{"compound": "HCOO(ads) → HCO(ads) + O(ads) on the Ni(111) surface", "method": "RPBE//rev-vdW-DF2", "remark": "not checked against measurements", "reaction energy relative to isolated adsorbed species, without coadsorbate interactions [eV]": 0.59}
{"compound": "transfer of one hydrogen atom from adsorbed CH3C(CH)(CH2)NH2 to the Mo/N-terminated β-Mo2N(001) surface to leave adsorbed CH3C(C)(CH2)NH2", "method": "RPBE//rev-vdW-DF2", "forward activation barrier from the adsorbed reactant [eV]": 0.33}
{"compound": "cyclo[C(CH2CH3)CH2CH2CHCH](ads) on Mo(110)", "method": "rev-vdW-DF2", "remark": "this method missed its lab check", "ΔE_form (ref. CH4(g) and H2(g)) [eV]": 4.36}
{"compound": "cubic boron phosphide", "system": "Ta_B, charge +2, Ta relaxed off the site, no free-carrier scattering, 1e20 defects/cm³", "method": "PBEsol (partly with r2SCAN force constants) + T-matrix and Boltzmann transport", "remark": "the same calculation in r2SCAN missed its lab check on dopants that give free carriers; from a small supercell, whose images affect the defect strongly", "thermal conductivity (lattice part, 200 K) [W/m-K]": 133, "thermal conductivity (lattice part, 400 K) [W/m-K]": 80.4, "thermal conductivity (lattice part, 600 K) [W/m-K]": 62.8}
{"compound": "coincidence interface of Rh(111) with N-terminated WC-type TaN(0001)", "system": "matched at 16:13 surface cells, rotated by 13.9°, TaN strained by 1.5% and 1.5%", "method": "r²SCAN", "remark": "an idealized interface", "nearest-neighbor Rh-N distance across the interface [Å]": 1.97, "nearest-neighbor Rh-Ta distance across the interface [Å]": 2.96}
{"compound": "bare anatase TiO2(101)", "system": "ordered monolayer of the thiol C18H38S (R-SH → RS* + H*, R = octadecyl, H* on a surface anion), 5.17 molecules per nm², 2 per cell", "method": "rev-vdW-DF2", "remark": "this kind of calculation missed its lab check; such changes were mostly too negative; not every molecule is bonded to the surface; protons moved, so the layer isn't quite the equation's product", "work function change upon coating (vacuum level shift, no band bending) [eV]": -1.41}
{"compound": "bare Cu(111) versus amorphous SiO2 with 4.1 OH per nm²", "system": "initial uptake of isopropoxodimethylaluminium after the inhibitor acetic acid (100 Pa; a layer with a one-molecule gap in each cell wherever it stays), precursor at 10 Pa", "method": "transition-state theory on r2SCAN+rVV10 (no better than guessing on published processes)", "remark": "this method missed its lab check on sticking probabilities; first steps on ideal surfaces, not a film's selectivity; one patch of a glass that a learned potential made; the reference surface relaxed to a lower form; the slab has a lower form; this approach missed its lab check on selectivity; uptake on Cu(111) may be too low", "lg of the substrate-to-substrate uptake rate ratio, Cu(111) divided by SiO2, T = 150 °C": 0.0, "lg of the substrate-to-substrate uptake rate ratio, Cu(111) divided by SiO2, T = 250 °C": -0.1}
{"compound": "gas-phase reaction Ga(NMe2)(OH)2 → Ga(NMe2)(OH) + OH", "method": "a collision-limit estimate on CCSD(T)//PBE0-D3(BJ)", "remark": "not checked against measurements", "log10 of the upper limit to the high-pressure-limit rate constant (s⁻¹) at 200 °C": -29.9, "log10 of the upper limit to the high-pressure-limit rate constant (s⁻¹) at 300 °C": -21.5, "log10 of the upper limit to the high-pressure-limit rate constant (s⁻¹) at 400 °C": -15.7}
{"compound": "reaction Hf(N(CH3)2)2(NH3)* → Hf(N(CH3)2)2(NH2)* + H* on Hf/N-terminated HfN(100)", "method": "rev-vdW-DF2", "remark": "this method puts whole depositions too far uphill; the program warned about an electronic state", "reaction energy relative to isolated adsorbed species, without coadsorbate interactions [eV]": -0.78}
{"compound": "carbon–lanthanum neutral-atom pair in isolation", "system": "lowest electronic state found, classical scattering by the repulsive part of the potential, by centre-of-mass energy", "method": "scalar-relativistic CCSD(T)", "remark": "not checked against measurements; less sure, as one determinant describes the pair poorly", "σ_MT(E = 100 eV) [Å²]": 2.94, "σ_MT(E = 300 eV) [Å²]": 1.70, "σ_MT(E = 1000 eV) [Å²]": 0.803, "σ_MT(E = 3000 eV) [Å²]": 0.353}
{"compound": "gas-phase reaction GaBr3(thf) → GaBr3 + THF", "system": "thf: tetrahydrofuran", "method": "a collision-limit estimate on CCSD(T)//PBE0-D3(BJ)", "remark": "not checked against measurements", "log10 of the upper limit to the high-pressure-limit rate constant (s⁻¹) at 200 °C": 5.8, "log10 of the upper limit to the high-pressure-limit rate constant (s⁻¹) at 300 °C": 8.0, "log10 of the upper limit to the high-pressure-limit rate constant (s⁻¹) at 400 °C": 9.6}
{"compound": "gallium zinc oxide (amorphous, 5 Ga per 1 Zn)", "system": "O atom (bonded to 3 Ga at 1.81 to 2.02 Å), defect-free, quenched sample 1", "method": "LAK on r2SCAN geometries", "remark": "such values missed their lab check; a learned potential made the glass", "C_Q(¹⁷O) [MHz]": 5.13}
{"compound": "H_i in a-In-Ga-O (In:Ga = 1:2)", "method": "HSE06 (relaxed in HSE06)", "remark": "a learned potential made the glass; not checked against measurements; some of its traps are shallow in r2SCAN, and may ionise in a larger cell", "site-to-site spread (1σ) in the energy of an OH group next to two trapped electrons, referenced to the hydride, for charge state -1 [eV]": 0.39}
{"compound": "AlH2I(a) → AlHI(a) + H(a) on Al3Sc(111)-Al/Sc", "method": "harmonic transition-state theory on r2SCAN+rVV10//rev-vdW-DF2", "remark": "the same calculation in rev-vdW-DF2 missed its lab check on barriers", "log₁₀ of the forward rate constant k_f (s⁻¹) at 200 °C": 11.9, "log₁₀ of the forward rate constant k_f (s⁻¹) at 300 °C": 12.0, "log₁₀ of the forward rate constant k_f (s⁻¹) at 400 °C": 12.0, "log10 k_b (s⁻¹ per site, unit coverages) at 300 °C": 8.4, "log10 of the reactive uptake coefficient per gas-surface collision at T = 300 °C": 0.0}
{"compound": "bare cubic TaN(100), distorted", "system": "HfI4 adsorbed, 1.54 nm² cell", "method": "r2SCAN+rVV10", "remark": "the ideal slab's distortion is peculiar to this cell", "shift in the slab cell's dipole moment caused by adsorption (positive end towards vacuum counted as positive) [e Å]": -0.42, "Δφ on adsorption [eV]": 0.35, "vibrational zero-point term in the adsorption energy [eV]": 0.04, "harmonic adsorption entropy at 250 °C and 1 bar [J/(mol K)]": -213}
{"compound": "cubic silicon (Si)", "space_group": "#227", "system": "molybdenum interstitial at the Lomer edge dislocation, Burgers vector 1/2⟨110⟩, line along ⟨110⟩, glide plane (001), core structure: 5/7 ring, one defect per 15.4 Å of line", "method": "r²SCAN", "remark": "the crystal between the cell's cores is strongly sheared", "shortest interatomic distance from Mo in the bulk crystal (charge state 0) [Å]": 2.44, "Löwdin atomic charge on Mo in the bulk (q = 0) [e]": 0.10, "defect-induced volume change upon relaxation in the bulk, charge 0 [Å^3]": 3.0}